The (100) face of tetragonal YMnSiN in P4/nmm (7.2 Å thick) was studied in HSE (remark: doubtful), where its vacuum work function equals 3.63 eV. The (11-20) surface of Hf2ZnN in R-3m (6.4 Å film) was studied in HSE, where its vacuum work function equals 3.22 eV.